Computed values

Compound	Case	Theory	Remark	Result
a-InGaZnO4 cooled at a rate of 3 × 10¹² K/s	O atom (bonded to 2 In and 1 Ga at 1.79 to 2.19 Å), quenched, defect-free, sample ID 7	r²SCAN with semicore states	such values missed their lab check; a learned potential made the glass	quadrupole coupling C_Q of ¹⁷O 4.84 MHz
amorphous SiO2 with 4.1 OH/nm²	reaction O-H* + Hf(NMe2)4 → O-Hf(NMe2)3* + HNMe2 (Hf(NMe2)4 = tetrakis(dimethylamido)hafnium) at a full inhibitor layer of 1,3-dimethylimidazol-2-ylidene (bound by IMe + H* → C5H9N2*; 0.7 per nm²), supercell area 1.45 nm², p_gas = 10 Pa	transition-state theory on ωB97M-V//r²SCAN+rVV10	not checked against measurements; from a constrained structure, not a true saddle; one patch of a glass that a learned potential made; the slab has a lower form; with estimated vibrations	log10 of the net rate per site in s⁻¹, ignoring competing reactions (150 °C) 4.0; log10 of the net rate per site in s⁻¹, ignoring competing reactions (250 °C) 2.8; log10 of the net rate per site in s⁻¹, ignoring competing reactions (350 °C) 1.5
bare ruthenium(0001)	reaction Hf(NMe2)4 → C8H23HfN4* + H* (by C-H scission; Hf(NMe2)4 = tetrakis(dimethylamido)hafnium) at a full inhibitor layer of thiophene (bound by thiophene → C4H4S*; 2.5 per nm²), less one molecule per cell,, 1.57 nm² of surface per supercell	r²SCAN+rVV10	-	Bader charge of the reacting Ru atom at the transition state 0.08 e; Bader charge of the reacting C atom at the transition state 0.17 e; Bader charge of the reacting H atom at the transition state -0.05 e
amorphous HfO2 with 6.7 OH/nm²	tetrakis(dimethylamido)hafnium adsorbed on a full inhibitor layer of bis(dimethylamino)dimethylsilane (bound by SiMe2(NMe2)2 + H* → SiC4H12N* + C2H7N; 1.7 per nm²), less one molecule per cell,, 1.19 nm² of surface per supercell	transition-state theory on optB88-vdW//r²SCAN+rVV10	not checked against measurements; one patch of a glass that a learned potential made; with estimated vibrations	Arrhenius activation energy of molecular desorption (250 °C) 1.59 eV; log10 of the rate constant of molecular desorption in s⁻¹ (150 °C) 0.1; log10 of the rate constant of molecular desorption in s⁻¹ (250 °C) 3.7; log10 of the rate constant of molecular desorption in s⁻¹ (350 °C) 6.2